Calculated properties

[r²SCAN with a full core hole] amorphous In-Ga-Zn oxide (In:Ga:Zn = 1:3:2), O atom (neighbours Ga at 1.84 Å (which has 4 O), Zn at 1.98 Å (4 O), Ga at 2.01 Å (5 O), Zn at 2.16 Å (5 O)), defect-free, quenched sample 6, 1 eV broadening, energy scale calibrated to ZnO's measured peak (remark: such values missed their lab check; a learned potential made the glass): leading-edge position of the O K-edge XAS at σ_abs = 0.25 Mb = 532.90 eV, O K-edge XAS intensity-weighted average energy (IWAE, 528–548 eV) = 538.78 eV, O K-edge XANES peak energy (peak 1 of 3) = 535.5 eV, O K-edge photoabsorption peak location (no. 2 of 3) = 541.8 eV, O K-edge XANES peak position (peak 3 of 3) = 546.0 eV
[LAK with a full core hole on r²SCAN geometries] a-InGaZnO4 at a low density of 5.53 g/cm³, O atom (neighbours Zn at 1.96 Å (which has 4 O), Zn at 2.14 Å (4 O), In at 2.14 Å (6 O), In at 2.21 Å (3 O); 2.95 Å from the defect) at an O vacancy (charge 0; the missing O was bonded to 2 In and 1 Zn; nearest metals In at 1.6 Å, In at 1.9 Å, Zn at 3.4 Å, Zn at 3.4 Å and Zn at 3.5 Å), spectrum broadened by 1 eV, photon energies calibrated using the experimental ZnO peak (remark: such values missed their lab check; a learned potential made the glass): leading-edge position of the O K-edge XAS at σ_abs = 0.25 Mb = 531.64 eV, O K-edge XAS intensity-weighted average energy (IWAE, 528–548 eV) = 537.98 eV, photon energy at the only peak of the oxygen K-edge X-ray absorption spectrum = 533.6 eV
[LAK with a full core hole on r²SCAN geometries] amorphous Ga-Zn mixed oxide with a molar Ga-to-Zn ratio of 5:1, O atom (neighbours Ga at 1.82 Å (which has 4 O), Zn at 1.95 Å (4 O), Zn at 2.01 Å (4 O)), no defects, quench #1, broadening = 1 eV, energy calibrated to expt. ZnO peak (remark: such values missed their lab check; a learned potential made the glass): leading-edge position of the O K-edge XAS at σ_abs = 0.25 Mb = 531.70 eV, O K-edge XAS intensity-weighted average energy (IWAE, 528–548 eV) = 538.63 eV, O K-edge XANES peak energy (peak 1 of 2) = 533.0 eV, O K-edge photoabsorption peak location (no. 2 of 2) = 539.3 eV
[LAK with a full core hole on r²SCAN geometries] amorphous Ga-Zn mixed oxide with a molar Ga-to-Zn ratio of 2:1, O atom (neighbours Ga at 1.85 Å (which has 4 O), Ga at 1.86 Å (4 O), Zn at 1.99 Å (4 O)), no defects, quench #8, broadening = 1 eV, energy calibrated to expt. ZnO peak (remark: such values missed their lab check; a learned potential made the glass): leading-edge position of the O K-edge XAS at σ_abs = 0.25 Mb = 532.33 eV, O K-edge XAS intensity-weighted average energy (IWAE, 528–548 eV) = 538.56 eV, O K-edge XANES peak energy (peak 1 of 2) = 534.0 eV, O K-edge photoabsorption peak location (no. 2 of 2) = 540.2 eV
[r²SCAN with a full core hole] amorphous In2O3, O atom (neighbours In at 2.05 Å (which has 4 O), In at 2.09 Å (5 O), In at 2.10 Å (6 O); 2.91 Å from the defect) at an O vacancy (charge 0; the missing O was bonded to 4 In; nearest metals In at 1.9 Å, In at 2.1 Å, In at 2.3 Å, In at 2.8 Å and In at 3.9 Å), 1 eV broadening, energy scale calibrated to ZnO's measured peak (remark: such values missed their lab check; a learned potential made the glass; the structure isn't a minimum in HSE06; it may ionize in a larger cell): leading-edge position of the O K-edge XAS at σ_abs = 0.25 Mb = 530.95 eV, O K-edge XAS intensity-weighted average energy (IWAE, 528–548 eV) = 538.45 eV, O K-edge XANES peak energy (peak 1 of 2) = 533.7 eV, O K-edge photoabsorption peak location (no. 2 of 2) = 539.2 eV
[r²SCAN with a full core hole] amorphous InGaZnO_x (In/Ga/Zn molar ratio 1/3/6), O atom (neighbours Ga at 1.86 Å (which has 5 O), Zn at 1.87 Å (4 O), Zn at 1.91 Å (4 O); 2.98 Å from the defect) at an O vacancy (charge +2; the missing O was bonded to 1 Ga and 3 Zn; nearest metals Zn at 1.7 Å, Ga at 2.3 Å, Ga at 2.6 Å, Zn at 2.8 Å and Zn at 2.8 Å), spectrum broadened by 1 eV, photon energies calibrated using the experimental ZnO peak (remark: such values missed their lab check; a learned potential made the glass; includes a lasting rearrangement of the glass): leading-edge position of the O K-edge XAS at σ_abs = 0.25 Mb = 531.87 eV, O K-edge XAS intensity-weighted average energy (IWAE, 528–548 eV) = 539.00 eV, O K-edge XANES peak energy (peak 1 of 2) = 534.7 eV, O K-edge photoabsorption peak location (no. 2 of 2) = 541.2 eV
[LAK with a full core hole on r²SCAN geometries] amorphous InGaZnO_x (In/Ga/Zn molar ratio 3/2/1), O atom (neighbours Ga at 1.83 Å (which has 4 O), Zn at 2.13 Å (6 O), In at 2.23 Å (5 O), In at 2.29 Å (6 O)), no defects, quench #5, broadening = 1 eV, energy calibrated to expt. ZnO peak (remark: such values missed their lab check; a learned potential made the glass): leading-edge position of the O K-edge XAS at σ_abs = 0.25 Mb = 532.00 eV, O K-edge XAS intensity-weighted average energy (IWAE, 528–548 eV) = 538.28 eV, O K-edge XANES peak energy (peak 1 of 2) = 533.7 eV, O K-edge photoabsorption peak location (no. 2 of 2) = 535.2 eV
[r²SCAN with half a core hole] amorphous Ga-Zn mixed oxide with a molar Ga-to-Zn ratio of 1:1, O atom (neighbours Ga at 1.91 Å (which has 4 O), Ga at 1.92 Å (4 O), Ga at 1.98 Å (4 O); 2.19 Å from the defect) at an O vacancy (charge +2; the missing O was bonded to 3 Ga; nearest metals Ga at 1.8 Å, Ga at 1.8 Å, Ga at 2.3 Å, Zn at 3.3 Å and Zn at 3.4 Å), spectrum broadened by 1 eV, photon energies calibrated using the experimental ZnO peak (remark: such values missed their lab check; a learned potential made the glass; includes a lasting rearrangement of the glass): leading-edge position of the O K-edge XAS at σ_abs = 0.25 Mb = 532.87 eV, O K-edge XAS intensity-weighted average energy (IWAE, 528–548 eV) = 538.87 eV, O K-edge XANES peak energy (peak 1 of 2) = 534.3 eV, O K-edge photoabsorption peak location (no. 2 of 2) = 536.5 eV
[LAK with a full core hole on r²SCAN geometries] amorphous Ga2O3, O atom (neighbours Ga at 1.78 Å (which has 4 O), Ga at 1.83 Å (5 O)), defect-free, quenched sample 7, 1 eV broadening, energy scale calibrated to ZnO's measured peak (remark: such values missed their lab check; a learned potential made the glass): leading-edge position of the O K-edge XAS at σ_abs = 0.25 Mb = 532.00 eV, O K-edge XAS intensity-weighted average energy (IWAE, 528–548 eV) = 538.20 eV, O K-edge XANES peak energy (peak 1 of 3) = 534.5 eV, O K-edge photoabsorption peak location (no. 2 of 3) = 536.6 eV, O K-edge XANES peak position (peak 3 of 3) = 540.7 eV
[LAK with a full core hole on r²SCAN geometries] amorphous In-Zn oxide (In:Zn = 1:2), mean spectrum of 8 random O atoms, defect-free, quenched sample 6, 1 eV broadening, energy scale calibrated to ZnO's measured peak (remark: such values missed their lab check; a learned potential made the glass): leading-edge position of the O K-edge XAS at σ_abs = 0.25 Mb = 531.64 eV, O K-edge XAS intensity-weighted average energy (IWAE, 528–548 eV) = 538.34 eV, O K-edge XANES peak energy (peak 1 of 2) = 533.8 eV, O K-edge photoabsorption peak location (no. 2 of 2) = 537.5 eV
[r²SCAN with half a core hole] amorphous InGaZnO_x (In/Ga/Zn molar ratio 3/1/2), O atom (of a hydroxyl; neighbours Zn at 1.88 Å (which has 4 O), Zn at 1.97 Å (5 O); H at 0.972 Å; 0.97 Å from the defect) at interstitial H (charge +1; as a hydroxyl; nearest metals Zn at 2.3 Å, Zn at 2.5 Å, Zn at 2.8 Å, Ga at 3.1 Å and Zn at 3.1 Å), spectrum broadened by 1 eV, photon energies calibrated using the experimental ZnO peak (remark: such values missed their lab check; a learned potential made the glass): leading-edge position of the O K-edge XAS at σ_abs = 0.25 Mb = 533.71 eV, O K-edge XAS intensity-weighted average energy (IWAE, 528–548 eV) = 540.17 eV, O K-edge XANES peak energy (peak 1 of 3) = 537.5 eV, O K-edge photoabsorption peak location (no. 2 of 3) = 541.8 eV, O K-edge XANES peak position (peak 3 of 3) = 547.0 eV
[LAK with a full core hole on r²SCAN geometries] amorphous Ga-Zn mixed oxide with a molar Ga-to-Zn ratio of 1:5, O atom (neighbours Ga at 1.77 Å (which has 3 O), Zn at 1.96 Å (4 O), Zn at 2.02 Å (4 O); 1.86 Å from the defect) at an O vacancy (charge +2; the missing O was bonded to 1 Ga and 2 Zn; nearest metals Zn at 2.0 Å, Ga at 2.0 Å, Zn at 2.5 Å, Zn at 3.2 Å and Ga at 3.2 Å), spectrum broadened by 1 eV, photon energies calibrated using the experimental ZnO peak (remark: such values missed their lab check; a learned potential made the glass): leading-edge position of the O K-edge XAS at σ_abs = 0.25 Mb = 530.74 eV, O K-edge XAS intensity-weighted average energy (IWAE, 528–548 eV) = 538.57 eV, O K-edge XANES peak energy (peak 1 of 5) = 532.2 eV, O K-edge photoabsorption peak location (no. 2 of 5) = 534.3 eV, O K-edge XANES peak position (peak 3 of 5) = 537.3 eV, X-ray absorption peak energy E_p (O K edge, 4th of 5 peaks) = 543.0 eV
[LAK with a full core hole on r²SCAN geometries] amorphous In-Ga-Zn oxide (In:Ga:Zn = 2:3:1), O atom (neighbours Ga at 1.90 Å (which has 6 O), Ga at 1.93 Å (5 O), In at 2.10 Å (6 O)), defect-free, quenched sample 2, 1 eV broadening, energy scale calibrated to ZnO's measured peak (remark: such values missed their lab check; a learned potential made the glass): leading-edge position of the O K-edge XAS at σ_abs = 0.25 Mb = 531.53 eV, O K-edge XAS intensity-weighted average energy (IWAE, 528–548 eV) = 538.89 eV, O K-edge XANES peak energy (peak 1 of 3) = 534.8 eV, O K-edge photoabsorption peak location (no. 2 of 3) = 540.3 eV, O K-edge XANES peak position (peak 3 of 3) = 542.1 eV
[r²SCAN with half a core hole] amorphous In-Ga-Zn oxide (In:Ga:Zn = 2:2:1), O atom (neighbours Zn at 1.94 Å (which has 4 O), In at 2.17 Å (5 O), In at 2.23 Å (6 O), In at 2.29 Å (6 O)), defect-free, quenched sample 1, 1 eV broadening, energy scale calibrated to ZnO's measured peak (remark: such values missed their lab check; a learned potential made the glass): leading-edge position of the O K-edge XAS at σ_abs = 0.25 Mb = 531.27 eV, O K-edge XAS intensity-weighted average energy (IWAE, 528–548 eV) = 538.50 eV, O K-edge XANES peak energy (peak 1 of 4) = 532.7 eV, O K-edge photoabsorption peak location (no. 2 of 4) = 534.0 eV, O K-edge XANES peak position (peak 3 of 4) = 538.1 eV, X-ray absorption peak energy E_p (O K edge, 4th of 4 peaks) = 540.2 eV
[r²SCAN with half a core hole] amorphous InGaZnO_x (In/Ga/Zn molar ratio 2/1/1), O atom (neighbours Ga at 1.89 Å (which has 4 O), Zn at 2.02 Å (4 O), In at 2.27 Å (6 O), In at 2.35 Å (6 O)), no defects, quench #6, broadening = 1 eV, energy calibrated to expt. ZnO peak (remark: such values missed their lab check; a learned potential made the glass): leading-edge position of the O K-edge XAS at σ_abs = 0.25 Mb = 531.78 eV, O K-edge XAS intensity-weighted average energy (IWAE, 528–548 eV) = 538.73 eV, O K-edge XANES peak energy (peak 1 of 2) = 534.2 eV, O K-edge photoabsorption peak location (no. 2 of 2) = 539.0 eV
[r²SCAN with half a core hole] amorphous In-Ga-Zn oxide (In:Ga:Zn = 2:1:2), O atom (neighbours Zn at 1.96 Å (which has 4 O), Zn at 2.09 Å (4 O), In at 2.18 Å (5 O), In at 2.20 Å (5 O)), defect-free, quenched sample 5, 1 eV broadening, energy scale calibrated to ZnO's measured peak (remark: such values missed their lab check; a learned potential made the glass): leading-edge position of the O K-edge XAS at σ_abs = 0.25 Mb = 531.40 eV, O K-edge XAS intensity-weighted average energy (IWAE, 528–548 eV) = 538.48 eV, O K-edge XANES peak energy (peak 1 of 3) = 533.4 eV, O K-edge photoabsorption peak location (no. 2 of 3) = 536.0 eV, O K-edge XANES peak position (peak 3 of 3) = 539.3 eV
[LAK with a full core hole on r²SCAN geometries] amorphous InGaZnO_x (In/Ga/Zn molar ratio 1/1/2), O atom (of a hydroxyl; neighbours Zn at 1.90 Å (which has 4 O), Zn at 2.06 Å (4 O), In at 2.32 Å (6 O); H at 1.008 Å; 1.01 Å from the defect) at interstitial H (charge +1; as a hydroxyl; nearest metals Zn at 2.4 Å, Zn at 2.6 Å, Zn at 2.8 Å, Ga at 2.9 Å and In at 3.0 Å), spectrum broadened by 1 eV, photon energies calibrated using the experimental ZnO peak (remark: such values missed their lab check; a learned potential made the glass; includes a lasting rearrangement of the glass): leading-edge position of the O K-edge XAS at σ_abs = 0.25 Mb = 533.74 eV, O K-edge XAS intensity-weighted average energy (IWAE, 528–548 eV) = 539.62 eV, O K-edge XANES peak energy (peak 1 of 4) = 535.2 eV, O K-edge photoabsorption peak location (no. 2 of 4) = 539.5 eV, O K-edge XANES peak position (peak 3 of 4) = 541.9 eV, X-ray absorption peak energy E_p (O K edge, 4th of 4 peaks) = 545.0 eV